[BEEF-vdW] TiTaCo2Al4 (space group Pmm2, orthorhombic), Nb_Ta defect, substitution level 1/4: density of electronic states g(E) within roughly 0.4 eV on either side of the Fermi level = 0.567 states/eV per atom
[GFN1-xTB (tight binding)] NbS (space group P-3m1), Bi substituting for Nb, 1 in 18 (remark: doubtful: it relaxed to a cell whose proportions differ from the given one's by over 8%): density of electronic states g(E) within roughly 0.4 eV on either side of the Fermi level = 1.609 states/eV per atom
[HSE06 hybrid DFT] Ag2GaS3 (space group Cc, monoclinic): density of electronic states g(E) within roughly 0.4 eV on either side of the Fermi level = 0.425 states/eV per atom
[DFT-LDA] romarchite (tin monoxide), Pt_Sn defect, substitution level 1/16: density of electronic states g(E) within roughly 0.4 eV on either side of the Fermi level = 0.046 states/eV per atom
[SOGGA] Ba2Mg4In3Ga (space group C222, orthorhombic): density of electronic states g(E) within roughly 0.4 eV on either side of the Fermi level = 0.637 states/eV per atom
[HSE06 hybrid DFT] V3FePt12 (space group P4/mmm, tetragonal), Au_Pt defect (site 2 of 5), doped with 8.33% gold: density of electronic states g(E) within roughly 0.4 eV on either side of the Fermi level = 0.457 states/eV per atom, DOS spin polarization near EF = 10.63 %, total spin moment ms of the cell = 9.115 μ_B, largest local spin magnetic moment μ_spin = 3.687 μ_B
[WC] BaRhIrSn2 (space group P4/nmm, tetragonal), Ag_Rh defect, doped with 25% silver: density of electronic states g(E) within roughly 0.4 eV on either side of the Fermi level = 0.686 states/eV per atom
[DFT (PBEsol)] V2Al3 (space group P4_132, cubic): density of electronic states g(E) within roughly 0.4 eV on either side of the Fermi level = 0.965 states/eV per atom